Computed values

We ran BEEF-vdW on Pb on the In site (Pb(In)) (next to 1 As and 3 P) in trigonal In2Ga4PAs5 (space group P3m1) (Pb doping level: 25%) (remark: doubtful) and found that its net spin moment of the cell is 0.441 μB and its largest spin moment on one atom is 0.088 μB. We ran r2SCAN on Nb substituting for Si in beta-Sr2SiO4 (space group P21/c) (1 in 4) and found that its net spin moment of the cell is 1 μB and its largest spin moment on one atom is 0.306 μB. We ran r2SCAN+rVV10 on a neutral vacancy on the Cd sublattice (V(Cd)) (site 1 of 3) in rhombohedral Cd3InAlO6 (space group R3m) (calculated in a cell of 33 atoms) and found that its net spin moment of the cell is 2 μB and its largest spin moment on one atom is 0.466 μB. When Fe on the Zn site (Fe(Zn)) (site 1 of 2) in orthorhombic zinc orthovanadate (Zn3V2O8) (space group Cmce) (1-in-6 replacement) is calculated with PBEsol, the net spin moment of the cell is 4 μB and the largest spin moment on one atom is 3.326 μB. We ran LDA on Pd on the Si site (Pd(Si)) (site 2 of 2) in monoclinic silicon diselenide (SiSe2) (space group P2_1/c) (1-in-8 replacement) (remark: doubtful) and found that its net spin moment of the cell is 0.121 μB and its largest spin moment on one atom is 0.038 μB. We ran PBEsol on Sb on the Ti site (Sb(Ti)) in tetragonal Hf2TiSiO8 (space group I-4m2) (1-in-4 replacement) and found that its net spin moment of the cell is 1 μB and its largest spin moment on one atom is 0.135 μB. We ran Hartree-Fock on neutral Al on the Ge site (Al(Ge)) in orthorhombic GeAl2O4 (space group Ama2) (calculated in a cell of 42 atoms) and found that its net spin moment of the cell is 1 μB and its largest spin moment on one atom is 0.125 μB. When Nb on the Hf site (Nb(Hf)) in monoclinic Y2HfO5 (space group C2/c) (1-in-4 replacement) is calculated with r2SCAN+D3(BJ), the net spin moment of the cell is 1 μB and the largest spin moment on one atom is 0.519 μB. When F on the O site (F(O)) in monoclinic lithium nitrate (LiNO3) (space group C2/c) (1-in-18 replacement) is calculated with LDA, the net spin moment of the cell is 1 μB and the largest spin moment on one atom is 0.408 μB. When Au on the Mg site (Au(Mg)) in ilmenite-type magnesium metagermanate (1-in-8 replacement) is calculated with MN15-L, the net spin moment of the cell is 1 μB and the largest spin moment on one atom is 0.536 μB. We ran optPBE-vdW on a neutral vacancy on the O sublattice (V(O)) (site 3 of 4) in triclinic Rb4CuSi2O7 (space group P-1) (calculated in a cell of 28 atoms) and found that its net spin moment of the cell is 2.001 μB and its largest spin moment on one atom is 0.529 μB. When Si on the Co site (Si(Co)) in cubic Mn2CoAl (space group F-43m) (1-in-8 replacement) is calculated with PBEsol (remark: doubtful), the net spin moment of the cell is 17 μB and the largest spin moment on one atom is 2.425 μB. When a neutral Mg vacancy in Mg2InAl3O8 (space group C2/m) (28-atom cell) is calculated with r2SCAN, the net spin moment of the cell is 2 μB and the largest spin moment on one atom is 0.449 μB. We ran TASK on Lu on the Ti site (Lu(Ti)) in ilmenite nickel(II) titanate (1-in-8 replacement) (remark: not the ground state) and found that its net spin moment of the cell is 17 μB and its largest spin moment on one atom is 1.741 μB. When a neutral vacancy on the Sr sublattice (V(Sr)) (site 2 of 2) in tetragonal ordered Sr0.75Ca0.25F2 (space group I4/mmm) (calculated in a cell of 48 atoms) is calculated with r2SCAN, the net spin moment of the cell is 2 μB and the largest spin moment on one atom is 0.202 μB. We ran TASK on a neutral vacancy on the I sublattice (V(I)) (site 2 of 4) in monoclinic TlAlI4 (space group P2_1/c) (calculated in a cell of 24 atoms) and found that its net spin moment of the cell is 1.004 μB and its largest spin moment on one atom is 0.237 μB.